First-principles data

orthorhombic CuMg14AlO16 (Pmmm, orthorhombic) (at a temperature of 300 K) was studied in r2SCAN, where its median free path (heat carriers) equals 54 nm, its median speed (heat carriers) equals 5.2 km/s and its median lifetime (heat carriers) equals 9.4 ps.
hexagonal Ca3Sn2S7 (P63, hexagonal) was studied in r²SCAN+rVV10 (remark: without LO-TO splitting), where its top optical phonon equals 383 cm-1.
Within r²SCAN and HSE06, monoclinic Ca2FeN2 (C2/m, monoclinic) is found to have a highest polar longitudinal frequency of 713 cm-1.
Within r2SCAN, trigonal BiMgRuO6 (P-31c, trigonal) (at a temperature of 600 K) is found to have a lattice thermal conductivity (a) of 2.7 W/(m K), a lattice thermal conductivity (b) of 2.7 W/(m K) and a lattice thermal conductivity (c) of 1.4 W/(m K).
triclinic Pb4Zr2Ta2O13 (P1, triclinic) was studied in r2SCAN, where its strongest Raman line equals 133 cm-1, its strongest Raman line percent of area equals 15, its strongest Raman line efficiency equals 390 ×10⁻⁹ per cm per sr, its total Raman efficiency equals 2600 ×10⁻⁹ per cm per sr and its mean electronic permittivity equals 5.48.
Within r²SCAN+U, trigonal Ba3MnRu2O9 (P-3m1, trigonal) is found to have a rms displacement along one axis at 0 K (Ba) of 0.035 Å, a rms displacement along one axis at 0 K (Mn) of 0.043 Å, a rms displacement along one axis at 0 K (Ru) of 0.029 Å and a rms displacement along one axis at 0 K (O) of 0.059 Å.
N-type carriers in MoSi2-type OsAl2 was studied in HSE06+SOC, where its highest power factor over relaxation time (with a coefficient of at least 100 microvolt per K, 300 K) equals 27 ×10¹⁰ W/(m K² s).
Within r²SCAN+SOC, n-type carriers in hexagonal CaZnSi (P63/mmc, hexagonal) (remark: The undoped crystal's own electrons and holes change the coefficient by 10 μV/K or more up to 10²¹ per cm³ at 300 K, up to 10²¹ at 600 K and up to 10²¹ at 900 K, and the second set's often at heavier doping and lower temperature too. Those values hang on the overlap, and on giving electrons and holes the same relaxation time. r2SCAN can close a real gap. HSE06 gives these bands no gap) is found to have a Seebeck coefficient at 900 K (doping 1e+18 per cm³) of -25 μV/K, a Seebeck coefficient at 900 K (doping 1e+19 per cm³) of -26 μV/K, a Seebeck coefficient at 900 K (doping 1e+20 per cm³) of -34 μV/K and a Seebeck coefficient at 900 K (doping 1e+21 per cm³) of -76 μV/K.
Within r2SCAN, monoclinic Ho(SeO3)F (P21/c, monoclinic) is found to have a vibrational free energy (50 K) of 62 meV/atom, a vibrational free energy (100 K) of 60 meV/atom, a vibrational free energy (200 K) of 48 meV/atom, a vibrational free energy (298 K) of 29 meV/atom, a vibrational free energy (600 K) of -67 meV/atom and a vibrational free energy (1000 K) of -250 meV/atom.
Within HSE06+SOC, monoclinic La2N2S (C2/c, monoclinic) is found to have a undoped Seebeck coefficient with scattering by density of states (600 K) of -503 μV/K and a undoped Seebeck coefficient with scattering by density of states (900 K) of -123 μV/K.
Within r²SCAN+rVV10, orthorhombic BaCaZnP2 (Cmc21, orthorhombic) (at a temperature of 600 K) is found to have a lattice thermal conductivity (a) of 2.1 W/(m K), a lattice thermal conductivity (b) of 0.83 W/(m K) and a lattice thermal conductivity (c) of 1.1 W/(m K).
Y3InO6 (R-3) was studied in r2SCAN, where its Frohlich binding (hole) equals 406 meV and its Frohlich binding (electron) equals 121 meV.
Within r2SCAN, LN-type ZnSnO3 (at a temperature of 300 K) is found to have a cubic forces at classical thermal displacements percent of harmonic of 15, a four phonon percent of heat carrying phonons scattering of 14 and a tunnelling percent of conductivity of 5.
N-type carriers in cubic ZnCo2Se4 (Fd-3m, cubic) was studied in r²SCAN+SOC (remark: The undoped crystal's own electrons and holes change the coefficient by 10 μV/K or more up to 10¹⁸ per cm³ at 300 K, up to 10¹⁹ at 600 K and up to 10²⁰ at 900 K, and the second set's often at heavier doping and lower temperature too. Those values hang on the gap, and on giving electrons and holes the same relaxation time. r2SCAN usually makes a gap too narrow. HSE06 gives these bands a gap of 0.91 eV), where its highest power factor over relaxation time (with a coefficient of at least 100 microvolt per K, 300 K) equals 25 ×10¹⁰ W/(m K² s).
Within r2SCAN, orthorhombic Ba2InSbSe5 (Cmc21, orthorhombic) is found to have a refractive indices for light polarised (along a) of 2.987, a refractive indices for light polarised (along b) of 2.623 and a refractive indices for light polarised (along c) of 2.669.
pyrostilpnite (Ag3SbS3) was studied in r2SCAN, where its mean phonon frequency (Ag) equals 75 cm-1, its mean phonon frequency (Sb) equals 116 cm-1 and its mean phonon frequency (S) equals 228 cm-1.